First-principles data

At the r2SCAN-L level, InYCu4 (F-43m, No. 216) shows a mean atomic volume of 15.7 Å3/atom.